Computed values

r2SCAN meta-GGA gives NbZr<sub>4</sub>C<sub>4</sub> (I4/m, #87) an unscreened plasma energy of the conduction electrons of 3.67 eV, a smallest principal value of unscreened ħω_p of 3.47 eV, a ħω of the lowest plasmon of 19.95 eV, a solar-weighted absorptance of an optically thick sample of 51 %, a daylight transmittance of a 10 nm film of 33 % and a spectral width of the indefinite-permittivity range of 0.00 eV.

r2SCAN meta-GGA predicts that AlAu<sub>2</sub>CaSi (I-4m2, #119) has an unscreened plasma energy of the conduction electrons of 5.91 eV, a smallest principal value of unscreened ħω_p of 5.31 eV, a ħω of the lowest plasmon of 13.60 eV, a plasmonic FOM (−Re ε/Im ε) at 633 nm of 0.32, a solar-weighted absorptance of an optically thick sample of 35 % and a daylight transmittance of a 10 nm film of 26 %.

r2SCAN meta-GGA gives Zr<sub>2</sub>As<sub>3</sub>Se (P4mm, #99) an unscreened plasma energy of the conduction electrons of 4.80 eV, a smallest principal value of unscreened ħω_p of 1.23 eV, a ħω of the lowest plasmon of 18.98 eV, a solar-weighted absorptance of an optically thick sample of 47 %, a daylight transmittance of a 10 nm film of 21 % and a spectral width of the indefinite-permittivity range of 0.57 eV.

r2SCAN meta-GGA predicts that SnMgLa<sub>2</sub> (Fm-3m, #225) has an unscreened plasma energy of the conduction electrons of 3.32 eV, a ħω of the lowest plasmon of 11.36 eV, a solar-weighted absorptance of an optically thick sample of 44 %, a daylight transmittance of a 10 nm film of 23 % and an absorptive part ε<sub>2</sub> of the interband dielectric function averaged from 800 to 2500 nm of 32.